We ran DFT (LDA) on a substitutional Pb impurity at the In site (site 3 of 3) in hexagonal In7Bi (space group P-6m2) (14.3% Pb) (remark: doubtful: the k-mesh, or the interpolation on it, may be too coarse) and found that its electronic DOS in a window of about ±0.4 eV centered on the Fermi energy is 0.495 states/eV per atom. We ran DFT-PBEsol on SnGe2N4 (space group Imma) and found that its unit-cell parameter a is 6.011 Å, its b-axis lattice constant is 6.049 Å and its lattice constant c is 8.504 Å. We ran r²SCAN+rVV10+SOC on a neutral C interstitial in Zr3C2 (space group R-3c) (30-atom cell, C-rich) (remark: doubtful: it includes the strain energy of another functional's geometry) and found that its defect formation enthalpy ΔH_f is -1.9 eV. We ran r²SCAN+D3(BJ)-ATM on a neutral W-on-Ti antisite (site 2 of 2) in WTi3C4 (space group R-3m) (32-atom cell) and found that its electronic DOS in a window of about ±0.4 eV centered on the Fermi energy is 0.297 states/eV per atom. When the (100) face of orthorhombic GaAl4P3As2 (space group Imm2) (4.0 Å film) is calculated with HSE06@PBE, the calculated E_g^dir is 2.846 eV. We ran DFT (LDA) on a substitutional Bi impurity at the Te site (site 3 of 3) in trigonal MoTaSTe3 (space group P3m1) (8.33% Bi) (remark: doubtful) and found that its electronic DOS in a window of about ±0.4 eV centered on the Fermi energy is 0.551 states/eV per atom. When the (010) face of orthorhombic Fe3Co (space group Immm) (7.9 Å film) is calculated with DFT-PBEsol, the E_surf is 2.7 J m⁻². When the (0001) face of corundum-type gallia (6.7 Å film) is calculated with AM05, the IP is 7.2 eV.